Pd2As2O7 (C2/c) was studied in HSE06, where its calculated minimum direct energy gap equals 2.86 eV and its calculated band gap with SOC equals 2.72 eV.

Within r2SCAN+rVV10, KRbHI3 (Cmcm) is found to have a calculated minimum direct energy gap of 3.92 eV and a calculated band gap with SOC of 3.66 eV.

C14H20CoN10O8 (P-1) was studied in HSE06, where its calculated minimum direct energy gap equals 4.52 eV.

MnCu2SiSe4 (I-42m) was studied in HSE06, where its calculated minimum direct energy gap equals 1.99 eV.

Within HSE06, NbK2CsO4 (I-42m) is found to have a calculated minimum direct energy gap of 5.45 eV and a calculated band gap with SOC of 5.43 eV.

Within HSE06, BaCuCrF7 (Cc) is found to have a calculated minimum direct energy gap of 4.33 eV.

Within r2SCAN+rVV10, AmTe2O5Br (I4/mmm) is found to have a calculated minimum direct energy gap of 0.57 eV and a calculated band gap with SOC of 0.29 eV.

Within HSE06, Mg4P2O (I4/mmm) is found to have a calculated minimum direct energy gap of 2.60 eV and a calculated band gap with SOC of 2.24 eV.

Within HSE06, ordered TlI0.2Br0.8 (I4/mmm) is found to have a calculated minimum direct energy gap of 2.26 eV, a calculated band gap with SOC of 1.99 eV and a calculated E_g^dir (with SOC) of 1.99 eV.

Within r2SCAN+U, SrVB2O6 (P-1) is found to have a calculated minimum direct energy gap of 1.39 eV.

BiZn2SbO6 (R3) was studied in r2SCAN, where its calculated minimum direct energy gap equals 3.20 eV and its calculated band gap with SOC equals 2.60 eV.

K2MgSi3O8 (P1) was studied in HSE06, where its calculated minimum direct energy gap equals 6.32 eV and its calculated band gap with SOC equals 6.23 eV.